First-principles data

ωB97M-V//r2SCAN+rVV10 run on amorphous TiO2 with 4.1 OH/nm², reaction [C5H5N]H* + HfCl4 → [C5H5N]HfCl3* + HCl at a full inhibitor layer of pyridine (bound by pyridine + H* → C5H6N*; 1.4 per nm²), slab cell with a surface area of 1.46 nm² (remark: not checked against measurements; one patch of a glass that a learned potential made; the reference layer relaxed to a lower form) finished: net reaction energy with reactants and products at infinite separation = -1.39 eV
ωB97M-V//ωB97X-D3(BJ) run on CuCl2⁻(g) → CuCl(g) + Cl⁻(g) (remark: not checked against measurements; the double hybrid and the other functionals disagree) finished: dissociation energy at 0 K = 3.15 eV
a collision-limit estimate on r2SCAN-D4//PBE0-D3(BJ) run on gas-phase reaction SnF4(NH2Me) → SnF4 + MeNH2 (remark: not checked against measurements) finished: log10 of the upper limit to the high-pressure-limit rate constant (s⁻¹) at 200 °C = 2.8, log10 of the upper limit to the high-pressure-limit rate constant (s⁻¹) at 300 °C = 5.4, log10 of the upper limit to the high-pressure-limit rate constant (s⁻¹) at 400 °C = 7.2
rev-vdW-DF2//r2SCAN+rVV10 run on bare molybdenum(110), reaction MoCp2H2 → C10H11Mo* + H* (by C-H scission; MoCp2H2 = bis(cyclopentadienyl)dihydridomolybdenum) at a full inhibitor layer of butanethiol (bound by BuSH → C4H9S* + ½ H2; 5.9 per nm²), slab cell with a surface area of 1.54 nm² (remark: not checked against measurements; a structure isn't fully relaxed; from a constrained structure, not a true saddle; the inhibitors move aside, over an unknown barrier) finished: ΔE_TS (vs. separated reactants) = 4.87 eV, activation barrier from the adsorbed state = 5.22 eV, change in transition-state energy due to the inhibitor (inhibited − uninhibited, most favorable site on each) = 7.63 eV
LDA run on CaZrO3 with the perovskite structure, film orientation: (110), biaxial strain: 0%, space group: P-1, axes: pseudocubic with a ≤ b, single domain, fixed strain, 0 K (remark: not checked against measurements) finished: minimum principal static relative permittivity = 27.8, second-largest eigenvalue of the total (electronic + ionic) dielectric tensor = 29.1, maximum static dielectric eigenvalue ε_max = 62.4
HSE06 on r2SCAN geometries run on low-density amorphous InGaZnO4 (5.24 g/cm³), Zn atom (bonded to 4 O; 3.20 Å from the defect) at an O vacancy holding one H (charge +1; as H on metal; the missing O was bonded to 1 In, 1 Ga and 1 Zn; nearest metals Zn at 1.8 Å, In at 2.0 Å, Ga at 2.8 Å, Zn at 3.0 Å and Zn at 3.3 Å) (remark: such values missed their lab check; a learned potential made the glass; the structure isn't a minimum in HSE06) finished: C_Q(⁶⁷Zn) = 21.6 MHz
r2SCAN run on O at the Σ5 (001) twist GB in fcc Ir, A = 0.74 nm² per solute (remark: only its sign was checked against measurements) finished: Rice-Wang change in work of separation per solute atom, solute left in its as-cleaved position (negative if embrittling) = -2.00 eV, segregation-induced change in ideal work of fracture per unit area, solute staying at its as-cleaved site = -0.43 J/m^2
PBEsol run on β-Ga2O3 (space group C2/m), Mg migration by the vacancy mechanism, path: the lowest for long-range travel along one line, on Ga's site, paired with a vacancy of Ga, charge -4 (remark: the pair may not be bound; a rival form or path lies close; not checked against measurements) finished: lowest eigenvalue of the saddle-point elastic dipole tensor relative to the orientation-averaged ground state (positive for lattice expansion) = -10.4 eV, second-largest eigenvalue of the migration dipole tensor P_sad − ⟨P_gs⟩, ground state averaged over its orientations, positive sign for dilation = -0.4 eV, largest principal value of the saddle-point elastic dipole tensor relative to the orientationally averaged ground-state dipole tensor (positive for lattice expansion) = 2.0 eV